Simulation summary

r2SCAN ΔSCF on r2SCAN+rVV10 geometries run on amorphous InGaZnO4 with 6.9 OH groups/nm², O atom (in C3H10NOSn; bonded to H and Sn, and to Ga of the surface) of the adsorbed product of the step O-SnMe(NMe2)2* + H2O → O-SnMe(NMe2)(OH)* + HNMe2 (earlier: SnMe(NMe2)3 binds at O-H and loses NMe2 as HNMe2), at a coverage of 0.86/nm² (remark: not checked against measurements; one small patch, and a learned potential made the glass; the surface is metastable, as it has a lower form; the product may have lower forms) finished: core-level O 1s binding-energy shift (relative to O bonded to 2 H in gaseous H2O) = -3.49 eV, initial-state part of the O 1s shift (relative to O bonded to 2 H in gaseous H2O) = 0.01 eV, final-state (screening) part of the O 1s shift (relative to O bonded to 2 H in gaseous H2O) = -3.50 eV
BEEF-vdW on rev-vdW-DF2 geometries run on bare wurtzite ZnO(10-10), ordered monolayer of the thiol C6HF5S (R-SH → RS* + H*, R = pentafluorophenyl, H* on a surface anion), surface density 2.98 molecules per nm², 1 in each cell (remark: this kind of calculation missed its lab check; such changes were mostly too negative) finished: change in work function on coating (the step in the vacuum level, with no band bending) = 0.38 eV
r2SCAN+rVV10 run on unsupported (100) thin film of β-phase (C2/m) Ga2O3 with a thickness of 6 cation layers, Miller-indexed on a 12.2 × 3.0 × 5.8 Å cell, 2×1 surface supercell, no adsorbates, 1 Sc replacing Ga per 35 Å² cell in the outermost cation layer (remark: not checked against measurements) finished: mean effective coordination number of Sc = 5.0, mean bond length of Sc = 2.057 Å, mean Bader charge of Sc = 2.12 e, mean change in the bond vectors far from the dopants = 0.00 Å
PBEsol run on cubic Co (Fm-3m), open step edge parallel to [11-2] between (111) terraces, no reconstruction, monolayer-high, from the (132) vicinal surface with 4.9 Å wide terraces (remark: the same calculation in r2SCAN+rVV10 missed its lab check) finished: step formation energy per period = 951 meV, step formation energy per length = 224.2 meV/Å